Computed values

PBEsol gives N on the O site (site 1 of 6) in Hg2CdSeO6 (space group P-1) (1/24 substitution) a calculated ε(lowest unoccupied) − ε(highest occupied) of 0.278 eV. rMS-RPBEl gives ordered Cd0.25Hg0.75S0.5Te0.5 (space group R3m) a calculated bandgap of 0.00 eV. r²SCAN predicts that AuHg3Pt4Zr (space group Fmm2) has a calculated bandgap of 0.00 eV. r²SCAN predicts that a neutral Zr-on-Co antisite (site 1 of 4) in Zr3Co8Ni (space group Cm) (36-atom cell, from the pure elements) has an E_form of 0.88 eV.